LiMgTl2 intermetallic (Fm-3m, no. 225) (wavelength: 250, thickness: 10) was studied in GGA-PBEsol, where its colour coordinate b* equals 21, its metric chroma (C*) equals 22, its solar-weighted absorptance of a planar surface equals 12 %, its visible light transmission (VLT) at 10 nm film thickness equals 47 %, its spectral width of the hyperbolic region equals 0.00 eV and its polarization-dependent reflectance difference (250 nm) equals 0 points.